Formula, Theory, Hf-S distance to the leaving ligand in the reactant [Å], Total Wiberg-Mayer bond order to the leaving ligand, Relaxed force constant of the bond that breaks [N/m], Bader charge on the leaving ligand in the reactant [e], Electronic dissociation energy to unrelaxed fragments [kJ/mol]
gas-phase reaction Hf(NMe2)3(SMe) → Hf(NMe2)3 + SMe, PBE0-D3(BJ), 2.468, 0.89, 169, -0.64, 404